crystal  space group  theory  result
SrMgRh2Ge2  No. 99  r²SCAN  resistivity–mean free path product along the worst axis 22.4 ×10⁻¹⁶ Ω m²
La2Pd3Zn  No. 69  r²SCAN  resistivity–mean free path product along the worst axis 24.2 ×10⁻¹⁶ Ω m²
Sn3Sb  P4/mmm  r²SCAN+rVV10  resistivity–mean free path product along the worst axis 9.47 ×10⁻¹⁶ Ω m²
La2BC2  No. 12  r²SCAN  resistivity–mean free path product along the worst axis 25.0 ×10⁻¹⁶ Ω m²
CaGaSi  No. 194  r²SCAN  resistivity–mean free path product along the worst axis 23.3 ×10⁻¹⁶ Ω m²
SrPd2Ga5  No. 71  r²SCAN  resistivity–mean free path product along the worst axis 21.9 ×10⁻¹⁶ Ω m²
GdTi6Sn4  No. 166  r²SCAN  resistivity–mean free path product along the worst axis 38.3 ×10⁻¹⁶ Ω m²; charge-current spin polarization P_j 27 %
CaY4S6  No. 63  r²SCAN  resistivity–mean free path product along the worst axis 385 ×10⁻¹⁶ Ω m²
Li8CdGa2  No. 166  r²SCAN  resistivity–mean free path product along the worst axis 13.2 ×10⁻¹⁶ Ω m²
Nb3V2Ru  No. 65  r²SCAN  resistivity–mean free path product along the worst axis 13.5 ×10⁻¹⁶ Ω m²
HgSbAs  No. 156  r²SCAN+rVV10  resistivity–mean free path product along the worst axis 20.5 ×10⁻¹⁶ Ω m²
Ag2IrO4  No. 12  r²SCAN  resistivity–mean free path product along the worst axis 50.9 ×10⁻¹⁶ Ω m²; charge-current spin polarization P_j 14 %
V4GeSiN2  No. 187  r²SCAN  resistivity–mean free path product along the worst axis 31.8 ×10⁻¹⁶ Ω m²; charge-current spin polarization P_j 1 %
La4Mn3Sb8  No. 121  r²SCAN+rVV10  resistivity–mean free path product along the worst axis 185 ×10⁻¹⁶ Ω m²; charge-current spin polarization P_j 17 %
Lu8Te  No. 189  r²SCAN  resistivity–mean free path product along the worst axis 47.3 ×10⁻¹⁶ Ω m²
Zr10Ir3Pt3  No. 189  r²SCAN  resistivity–mean free path product along the worst axis 26.4 ×10⁻¹⁶ Ω m²